Calculated properties

crystal & space group & case & functional & remark & conduction band minimum below the vacuum level [eV] \\
\hline
CuPt-ordered In2PAs & R3m & (11-20) surface, 6.3 Å film & PBE+D3(BJ) & - & 4.45 \\
Al2TeSe & R3m & sheet, 2 layers & PBE+D3(BJ) & doubtful & 3.97 \\
monoclinic SnSSe & Cm & 2D sheet, N = 2 layers & LDA & doubtful & 5.49 \\
SnGeS4 & P2/m & sheet, 3 layers & LDA & - & 5.74 \\